Simulation summary

Compound, Space group, System, Method, Isotropic surface stress f (tensile positive) [N/m]
RuSe2, Pa-3, "(111) surface, ending in 3 Se over Se", r2SCAN, 0.3
orthorhombic CoSe2, Pnnm, "(110) surface, ending in Se over Se and 2 Co", r2SCAN, 3.1
Fe7Ir, P4/mmm, "(101) surface, ending in half a plane of Fe over 2 Fe and FeIr", r2SCAN, 0.9
Ba8PtAu2, C2/m, "(110) surface, ending in Ba over Ba and Au", r2SCAN, -0.3
Mg4Rh3Cu, I4/mmm, "(101) surface, ending in half a plane of Cu over Mg", r2SCAN, 1.5
LaPd2Si2(001), "I4/mmm, No. 139", terminated by half a layer of La over Si, r2SCAN, 1.1
AgV3O8(100), "P2_1/m, No. 11", terminated by O over O and VO, r2SCAN, 2.2
Ca3Y3ScS8(0001), "R-3m, No. 166", terminated by half a layer of Ca over S, r2SCAN, 0.0
LaRh2P2(101), "P4/nmm, No. 129", terminated by P over Rh, r2SCAN, 0.9
stannous oxide (SnO), "Pmn2_1, No. 31", "(130) facet, terminated by SnO over SnO", r²SCAN+rVV10, 0.4
Sc6Sn2C(110), "Fm-3m, No. 225", terminated by half a layer of Sc over Sc2Sn2C, r2SCAN, 1.1
Sc3P(001), "Pnma, No. 62", terminated by P over 3 Sc, r2SCAN, -0.7
Ba2Zn2Bi2O, P63/mmc, "(10-11) surface, ending in half a plane of BaZn2 over O", r²SCAN+rVV10, 0.1
HgCdSe2(110), "I-42d, No. 122", terminated by HgCdSe2 over HgCdSe2, r²SCAN+rVV10, 0.3
La5Si3O13, P63/m, "(0001) surface, ending in La over 3 O", r2SCAN, 0.2
YAgS2(100), "Pnma, No. 62", terminated by S over Y, r2SCAN, 0.2
Ca3Ga2P4(110), "C2/c, No. 15", terminated by P over Ga, r2SCAN, 0.9
Tm2Cu2In(110), "P4/mbm, No. 127", terminated by half a layer of In over Tm, r2SCAN, 0.7
CoPd2Se2(110), "Ibam, No. 72", terminated by half a layer of Pd over Se, r2SCAN, 0.7
C10H12Br10S8, P-1, "(001) surface, ending in H over H and C", r²SCAN+rVV10, 0.0
Ta2Se3(10-1), "P2_1/m, No. 11", terminated by Se over Se and Se, r2SCAN, 0.8
cubic Laves phase LaPt2(110), -, terminated by half a layer of LaPt over Pt, r2SCAN, 1.8
CaBiCuSe3, P21/m, "(10-1) surface, ending in Ca over Se", r²SCAN+rVV10, -0.7
barium tellurite (BaTeO3), "P2_1/m, No. 11", "(010) facet, terminated by O over BaTeO", r2SCAN, -0.5
BaRu2P2(101), "I4/mmm, No. 139", terminated by half a layer of Ba over Ru, r2SCAN, 1.1
CaIrZn2(100), "Cmcm, No. 63", terminated by CaIrZn2 over CaIrZn2, r2SCAN, 1.3
V2PdC(10-11), "R-3m, No. 166", terminated by half a layer of Pd over V, r2SCAN, 1.6
Ba2Ca3Mg2(110), "Cmmm, No. 65", terminated by Ca over Ba, r2SCAN, 0.3
Cu4Si, I4/m, "(110) surface, ending in half a plane of Si over Cu", r2SCAN, 1.3
CsFe2Se3(110), "Cmcm, No. 63", terminated by Se over Cs, r²SCAN+rVV10, 0.1
Sc6Mg3O(0001), "R-3m, No. 166", terminated by half a layer of O over 3 Sc, r2SCAN, 0.0
CaGa4(001), "I4/mmm, No. 139", terminated by half a layer of Ca over Ga, r2SCAN, 2.3